Calculated properties

Calculations on monoclinic Mg$_{3}$Mn$_{2}$VO$_{6}$ (#12) with PBE+U yield a net spin moment of 0.00 Bohr magnetons per atom. With r2SCAN, we obtain for cubic K$_{2}$LiIrO$_{6}$ (#225) a net spin moment of 0.00 Bohr magnetons per atom. Calculations on monoclinic SrCrSi$_{2}$O$_{6}$ (#15) with r2SCAN yield a net spin moment of 0.00 Bohr magnetons per atom. Calculations on orthorhombic Zr$_{2}$ZnGa$_{7}$ (#71) with PBE yield a net spin moment of 0.00 Bohr magnetons per atom. With r2SCAN, we obtain for Lu2PH3 (P-3m1) a net spin moment of 0.00 Bohr magnetons per atom. With r2SCAN, we obtain for TiB (R-3m) a net spin moment of 0.00 Bohr magnetons per atom. With r2SCAN, we obtain for orthorhombic Mn$_{2}$B (#70) a net spin moment of 0.00 Bohr magnetons per atom. With HSEsol, we obtain for orthorhombic CsRb$_{2}$I$_{3}$ (#71) a net spin moment of 0.00 Bohr magnetons per atom.